DFT results

Pt3RhNi2Al6 [I4mm]
functional: r2SCAN
average DOS within approximately ±0.4 eV of the Fermi level: 0.364 states/eV per atom

PtAuBi2 [R-3m], neutral bismuth vacancy defect, 28-atom cell
functional: r2SCAN
average DOS within approximately ±0.4 eV of the Fermi level: 0.472 states/eV per atom